Simulation summary

With PBEsol, we obtain for a (001) slab of Ti₄O₅ (space group I4/m) (4.1 Å film) an electron work function of 2.5 eV.

Calculations on a (110) slab of BaCd (about 9 Å thick, with Y for the outermost Ba) with optPBE-vdW yield an electron work function of 3.5 eV.

Calculations on the (10-10) surface of TaCo (space group P63/mmc) (12.9 Å film) with mBEEF yield an electron work function of 4.4 eV.

Calculations on a (112̄0) slab of Mg₄Pt₂GaSi (space group P6̄m2) (8.6 Å film) with HSE06 yield an electron work function of 4.2 eV.

Calculations on a (010) slab of Pt₅NiGe₃ (space group Amm2) (5.8 Å film) with HISS yield an electron work function of 5.1 eV.

With r²SCAN, we obtain for a (110) slab of Sr₃Au₂Sn (space group P4/mmm) (8.0 Å film) an electron work function of 2.7 eV.

Calculations on a (001) slab of MgRhZn (about 14 Å thick (on the ordered crystal's own axes), with In for the outermost Mg) with rev-vdW-DF2 yield an electron work function of 4.3 eV.

With r²SCAN, we obtain for a (100) slab of VGa₃ (space group I4/mmm) (7.4 Å film) an electron work function of 4.6 eV.

With r2SCAN+rVV10, we obtain for a (010) slab of Fe₃CoNi₆ (space group P2₁/m) (6.0 Å film) an electron work function of 5.0 eV.

Calculations on a (110) slab of RuPt₅Pd₄ (space group P4/mmm) (5.8 Å film) with HSE12s yield an electron work function of 5.3 eV.

With r2SCAN+D3(BJ)-ATM, we obtain for a (110) slab of Ti₂Rh (space group I4/mmm) (4.3 Å film) an electron work function of 4.2 eV.

Calculations on a (100) slab of Hf₂WGa₂ (space group P4/mbm) (13.8 Å film) with r²SCAN yield an electron work function of 4.2 eV.